First-principles data

[HISS] O vacancy with added S near the amorphous HfO2/amorphous In2O3 interface, 5.4 Å into the a-HfO2 from interface 1 (remark: one site in one model; shallow levels aren't counted; the defect moves or rebonds away from this site; includes a wider rearrangement of the stack; a more oxidized form may be more stable; its depth differs with its charge): energetically favored charge state with the Fermi level at the top of the valence band of amorphous In2O3 = 6 e, stable defect charge for the Fermi level at the bottom of the conduction band of amorphous In2O3 = 0.00 e